DFT results

formula & symmetry & theory & result \\
\hline
Ni$_2$CoSi$_2$ & I4/mmm & PBEsol+SOC & net magnetic moment μ 0.19 μB per atom \\
SbH4Br & P4/nmm & HSE06+D3 & average electron effective mass 0.47 m₀ \\